First-principles data

Calculations on an O atom (bonded to C, and to 2 Hf of the surface) of intact adsorbed CO2 on bare monoclinic HfO2(001) (coverage 0.95 per nm²) with PBEsol ΔSCF on r²SCAN+rVV10 geometries (remark: its lab check passed, but had no case like this; the surface is metastable, as it has a lower form) yield a binding energy Eb of the oxygen 1s level with respect to the vacuum level of the surface without adsorbates (calibrated to one measured line) of 538.47 eV and an O 1s relative binding energy (substrate line set to zero) of 2.28 eV.
With r²SCAN ΔSCF on r²SCAN+rVV10 geometries, we obtain for a surface O atom (bonded to 2 Al, and to Al of the adsorbate; 0.3 Å below the adsorbate-free surface's top heavy atom) beside intact adsorbed AlCl3 on pristine surface of amorphous Al2O3 (0.90 nm⁻² coverage) (remark: its lab check passed, but had no case like this; one small patch, and a learned potential made the glass; partly dissociated, with a bond stretched by over 18%; a bond of the surface opens) a binding energy Eb of the oxygen 1s level with respect to the vacuum level of the surface without adsorbates (calibrated to one measured line) of 537.43 eV, an O 1s relative binding energy (substrate line set to zero) of 0.56 eV, an initial-state component of the O 1s binding energy shift with respect to the substrate line of 0.58 eV and an O 1s final-state shift vs. the substrate line of -0.02 eV.
Calculations on an O atom (in Cl2MoO2; bonded to Mo; accepting an H bond from O) of reacted MoO2Cl2 (split into Cl2MoO (on O) and O (on Si)) on (111)-oriented silicon with its outermost atoms capped 1:1 by OH (0.87 nm⁻² coverage) with PBEsol ΔSCF on r²SCAN+rVV10 geometries (remark: its lab check passed, but had no case like this; an idealized termination; other products may be lower; less sure, as electrons probably drifted into a level that the hole pulls down) yield a binding energy Eb of the oxygen 1s level with respect to the vacuum level of the surface without adsorbates (calibrated to one measured line) of 535.40 eV.
With r²SCAN ΔSCF, we obtain for an O atom (bonded to 1 Mo at 1.93 Å and 1 Hf at 1.98 Å with an angle of 111°; 2.4 Å from the defect's centre; 2.0 Å into the monoclinic HfO2(010) from the electrode's outer plane) at interstitial H (4.1 Å into the monoclinic HfO2(010) from the electrode's outer plane) in a stack of metal-insulator-metal stack (monoclinic HfO2(010), Mo(110) electrodes, O excess of 5.6 atoms/nm²) (remark: atoms' shifts narrowly missed their lab check; one small model of the interface; includes a wider rearrangement of the stack; atoms move off their sites; the oxide's binding energies are probably too high) an O 1s core-electron binding energy (CEBE) from the Fermi level, with one-line calibration to experiment of 529.55 eV.
Calculations on an O atom (in C6O5W; bonded to C; 5.1 Å above the adsorbate-free surface's top heavy atom) of reacted W(CO)6 (split into C6O5W (on Al and N) and O (on Al)) on clean AlN(10-10) (1.08 nm⁻² coverage) with HSE06 ΔSCF on r²SCAN+rVV10 geometries (remark: its lab check passed, but had no case like this; other products may be lower; less sure, as electrons probably drifted into a level that the hole pulls down) yield a binding energy Eb of the oxygen 1s level with respect to the vacuum level of the surface without adsorbates (calibrated to one measured line) of 538.84 eV.
Calculations on a surface O atom (bonded to 3 Zr, and to Hf of the adsorbate; 1.0 Å below the adsorbate-free surface's top heavy atom) beside intact adsorbed Hf(OMe)4 on (-111)-oriented monoclinic ZrO2 after surface hydroxylation (4.5 × 10¹⁴ OH/cm² in bridging sites) (0.75 nm⁻² coverage) with HSE06 ΔSCF on r²SCAN+rVV10 geometries (remark: its lab check passed, but had no case like this; a bond of the surface opens) yield a binding energy Eb of the oxygen 1s level with respect to the vacuum level of the surface without adsorbates (calibrated to one measured line) of 534.82 eV and an O 1s relative binding energy (substrate line set to zero) of 0.19 eV.
With r²SCAN ΔSCF on r²SCAN+rVV10 geometries, we obtain for a surface O atom (bonded to 3 Zn, and to Zr of the adsorbate; 0.1 Å below the adsorbate-free surface's top heavy atom) beside the adsorbed product of the step Zr(NMe2)4 → Zr(NMe2)3* + NMe2* on bare wurtzite ZnO(10-10) (coverage 0.75 per nm²) (remark: its lab check passed, but had no case like this; the product may have lower forms) a binding energy Eb of the oxygen 1s level with respect to the vacuum level of the surface without adsorbates (calibrated to one measured line) of 535.45 eV, an O 1s relative binding energy (substrate line set to zero) of -0.02 eV, an initial-state component of the O 1s binding energy shift with respect to the substrate line of -0.04 eV and an O 1s final-state shift vs. the substrate line of 0.02 eV.
Calculations on a surface O atom (bonded to Si, and to Zr of the adsorbate; accepting an H bond from N; level with the adsorbate-free surface's top heavy atom) beside intact adsorbed ZrCl4 on β-Si3N4 (0001) facet functionalized with OH at 6.0/nm² and NH at 6.0/nm² (0.67 nm⁻² coverage) with PBEsol ΔSCF on r²SCAN+rVV10 geometries (remark: its lab check passed, but had no case like this; the surface is metastable, as it has a lower form; a bond of the surface opens) yield a binding energy Eb of the oxygen 1s level with respect to the vacuum level of the surface without adsorbates (calibrated to one measured line) of 536.97 eV.
With PBEsol ΔSCF on r²SCAN+rVV10 geometries, we obtain for a surface O atom (bonded to Ga, and to W of the adsorbate; 0.1 Å below the adsorbate-free surface's top heavy atom) beside the adsorbed product of the step O-H* + WF6 → O-WF5* + HF on GaAs(110) with one OH on each surface Ga atom and one H on each surface As atom (0.74 nm⁻² coverage) (remark: its lab check passed, but had no case like this; the surface is metastable, as it has a lower form; the product may have lower forms; less sure, as electrons probably drifted into a level that the hole pulls down) a binding energy Eb of the oxygen 1s level with respect to the vacuum level of the surface without adsorbates (calibrated to one measured line) of 536.44 eV.
With HSE06 ΔSCF on r²SCAN+rVV10 geometries, we obtain for a surface O atom (bonded to H and Si, and to In of the adsorbate; donating an H bond to O; 0.1 Å below the adsorbate-free surface's top heavy atom) beside intact adsorbed InI3 on α-cristobalite SiO2(101) with 4.9 Q³ silanols/nm² (0.61 nm⁻² coverage) (remark: its lab check passed, but had no case like this) a binding energy Eb of the oxygen 1s level with respect to the vacuum level of the surface without adsorbates (calibrated to one measured line) of 539.08 eV and an O 1s relative binding energy (substrate line set to zero) of 1.13 eV.
With PBEsol ΔSCF on r²SCAN+rVV10 geometries, we obtain for a surface O atom (bonded to Ga, and to Si of the adsorbate; level with the adsorbate-free surface's top heavy atom) beside the adsorbed product of the step O-H* + SiH3(NiPr2) → O-SiH3* + HNiPr2 on GaN(0001) with 75% OH and 25% H2O on the top-layer Ga sites (0.95 nm⁻² coverage) (remark: its lab check passed, but had no case like this; the slab has an unscreened polarization field; the surface is metastable, as it has a lower form; the slab's own field lowers the top's lines by roughly 0.2 eV against the substrate's; the product may have lower forms) a binding energy Eb of the oxygen 1s level with respect to the vacuum level of the surface without adsorbates (calibrated to one measured line) of 535.63 eV.
With PBEsol ΔSCF on r²SCAN+rVV10 geometries, we obtain for a surface O atom (bonded to H and Ga, and to W of the adsorbate; donating an H bond to O; 1.4 Å below the adsorbate-free surface's top heavy atom) beside the adsorbed product of the step O-W(NtBu)2(NMe2)* + H2O → O-W(NtBu)2(OH)* + HNMe2 (earlier: W(NtBu)2(NMe2)2 binds at O-H and loses NMe2 as HNMe2) on amorphous InGaZnO4 surface with OH at an areal density of 6.9 nm⁻² (0.86 nm⁻² coverage) (remark: its lab check passed, but had no case like this; one small patch, and a learned potential made the glass; the surface is metastable, as it has a lower form; the product may have lower forms) a binding energy Eb of the oxygen 1s level with respect to the vacuum level of the surface without adsorbates (calibrated to one measured line) of 535.81 eV and an O 1s relative binding energy (substrate line set to zero) of 1.17 eV.
With PBEsol ΔSCF on r²SCAN+rVV10 geometries, we obtain for a surface O atom (bonded to Ti, and to Zr of the adsorbate; accepting an H bond from O; 0.1 Å above the adsorbate-free surface's top heavy atom) beside reacted ZrCp(NMe2)3 (turned into C11H24N3Zr (with H from the slab, on O)) on hydroxylated anatase TiO2(001) at a terminal OH coverage of 4.7 nm⁻² (0.78 nm⁻² coverage) (remark: its lab check passed, but had no case like this; the real surface's full reconstruction is left out; other products may be lower) a binding energy Eb of the oxygen 1s level with respect to the vacuum level of the surface without adsorbates (calibrated to one measured line) of 535.29 eV and an O 1s relative binding energy (substrate line set to zero) of -0.39 eV.
With RPBE ΔSCF on r²SCAN+rVV10 geometries, we obtain for an O atom (bonded to C and Si; one of 2 alike) of intact adsorbed Si(OMe)4 on adsorbate-free Cu(111) (1.14 nm⁻² coverage) (remark: its lab check passed, but had no case like this; the hole is probably overscreened in this small cell) an EB(O 1s) (EF = 0, calibrated to one experimental line) of 533.14 eV.
Calculations on a surface O atom (bonded to H and Sn, and to Ga of the adsorbate; donating an H bond to O; 0.1 Å above the adsorbate-free surface's top heavy atom) beside the adsorbed product of the step O-H* + GaEt3 → O-GaEt2* + C2H6 on hydroxylated rutile-phase SnO2(110) with 4.7 on-top OH and 4.7 bridging OH per square nanometre (0.78 nm⁻² coverage) with r²SCAN ΔSCF on r²SCAN+rVV10 geometries (remark: its lab check passed, but had no case like this; the product may have lower forms) yield a binding energy Eb of the oxygen 1s level with respect to the vacuum level of the surface without adsorbates (calibrated to one measured line) of 537.18 eV, an O 1s relative binding energy (substrate line set to zero) of 1.18 eV, an initial-state component of the O 1s binding energy shift with respect to the substrate line of 0.26 eV and an O 1s final-state shift vs. the substrate line of 0.92 eV.
With LAK ΔSCF on r²SCAN geometries, we obtain for an O atom (bonded to 1 Si at 1.75 Å and 3 Hf at 2.17 to 2.35 Å; bonded to the added Si; 4.1 Å into the monoclinic HfO2(010) from the electrode's outer plane) at Si on Hf's site (3.2 Å into the monoclinic HfO2(010) from the electrode's outer plane) in a stack of m-HfO2(010) sandwiched by Pt(111) electrodes (remark: atoms' shifts narrowly missed their lab check; one small model of the interface; atoms move off their sites; the oxide's binding energies are probably too high) an O 1s core-electron binding energy (CEBE) from the Fermi level, with one-line calibration to experiment of 531.35 eV.
Calculations on a surface O atom (bonded to Si, and to Al of the adsorbate; accepting an H bond from N; 0.4 Å below the adsorbate-free surface's top heavy atom) beside intact adsorbed AlCl3 on amorphous Si2N2O terminated with 1.7 NH2, 3.4 OH and 3.4 NH per nm² (0.85 nm⁻² coverage) with r²SCAN ΔSCF on r²SCAN+rVV10 geometries (remark: its lab check passed, but had no case like this; one small patch, and a learned potential made the glass; the surface is metastable, as it has a lower form; a bond of the surface opens) yield a binding energy Eb of the oxygen 1s level with respect to the vacuum level of the surface without adsorbates (calibrated to one measured line) of 535.80 eV, an O 1s relative binding energy (substrate line set to zero) of -0.55 eV, an initial-state component of the O 1s binding energy shift with respect to the substrate line of -0.78 eV and an O 1s final-state shift vs. the substrate line of 0.23 eV.
With PBEsol ΔSCF on r²SCAN+rVV10 geometries, we obtain for an O atom (in CHO2; bonded to C; accepting an H bond from O) of reacted HCOOH (split into CHO2 (on Ga) and H (on O)) on hydroxylated β-Ga2O3(010) (5.8 terminal OH/nm², 5.8 bridging OH/nm²) (0.73 nm⁻² coverage) (remark: its lab check passed, but had no case like this; other products may be lower) a binding energy Eb of the oxygen 1s level with respect to the vacuum level of the surface without adsorbates (calibrated to one measured line) of 537.17 eV and an O 1s relative binding energy (substrate line set to zero) of 1.39 eV.
With PBEsol ΔSCF on r²SCAN+rVV10 geometries, we obtain for an O atom (in C9H21O3Ti; bonded to C and Ti, and to Ti of the surface; one of 3 alike) of the adsorbed product of the step Ti(OiPr)4 → Ti(OiPr)3* + OiPr* on clean TiN(100) (0.86 nm⁻² coverage) (remark: its lab check passed, but had no case like this; not fully relaxed in its magnetic state; the product may have lower forms; the hole is probably overscreened in this small cell) an EB(O 1s) (EF = 0, calibrated to one experimental line) of 532.35 eV.
Calculations on a surface O atom (bonded to 3 Cu, and to Si of the adsorbate; 0.1 Å above the adsorbate-free surface's top heavy atom) beside reacted SiCl4 (split into Cl3Si (on Cu and O) and Cl (on Cu)) on clean Cu2O(111) (0.81 nm⁻² coverage) with PBEsol ΔSCF on r²SCAN+rVV10 geometries (remark: its lab check passed, but had no case like this; another termination may be more stable; the surface is metastable, as it has a lower form; includes a rearrangement of the slab; other products may be lower) yield a binding energy Eb of the oxygen 1s level with respect to the vacuum level of the surface without adsorbates (calibrated to one measured line) of 537.42 eV and an O 1s relative binding energy (substrate line set to zero) of 1.41 eV.
Calculations on an O atom (in C5MoO5; bonded to C; O-C 1.16 Å; one of 3 alike) of reacted Mo(CO)6 (split into C5MoO5 (on Pd) and CO (on Pd)) on adsorbate-free Pd(111) (0.95 nm⁻² coverage) with r²SCAN ΔSCF on r²SCAN+rVV10 geometries (remark: its lab check passed, but had no case like this; other products may be lower) yield an EB(O 1s) (EF = 0, calibrated to one experimental line) of 531.27 eV.
With r²SCAN ΔSCF, we obtain for an O atom (bonded to 4 Hf at 2.04 to 2.56 Å; 3.2 Å from the defect's centre; 4.5 Å into the amorphous HfO2 from the electrode's outer plane) at F on O's site (1.8 Å into the amorphous HfO2 from the electrode's outer plane) in a stack of Ti3AlC(001)/a-HfO2/Ti3AlC(001) MIM structure (remark: atoms' shifts narrowly missed their lab check; one small model of the interface; the stack's own moments are left out; the oxide's binding energies are probably too high) an O 1s core-electron binding energy (CEBE) from the Fermi level, with one-line calibration to experiment of 531.21 eV.
With PBEsol ΔSCF on r²SCAN+rVV10 geometries, we obtain for an O atom (bonded to C and Ti, and to Ir of the surface; one of 3 alike) of intact adsorbed Ti(OMe)4 on adsorbate-free Ir(111) (0.98 nm⁻² coverage) (remark: its lab check passed, but had no case like this) an EB(O 1s) (EF = 0, calibrated to one experimental line) of 531.08 eV.
With PBEsol ΔSCF on r²SCAN+rVV10 geometries, we obtain for an O atom (in C6H17N2OZr; bonded to H and Zr, and to La of the surface; accepting an H bond from O) of the adsorbed product of the step O-Zr(NEtMe)3* + H2O → O-Zr(NEtMe)2(OH)* + HNEtMe (earlier: Zr(NEtMe)4 binds at O-H and loses NEtMe as HNEtMe) on hydroxylated hexagonal La2O3(0001) with a surface OH concentration of 10.0 × 10¹⁴ cm⁻² (0.83 nm⁻² coverage) (remark: its lab check passed, but had no case like this; one of several forms of this termination; the surface is metastable, as it has a lower form; the product may have lower forms; a little less sure, as it converged slowly) a binding energy Eb of the oxygen 1s level with respect to the vacuum level of the surface without adsorbates (calibrated to one measured line) of 535.05 eV.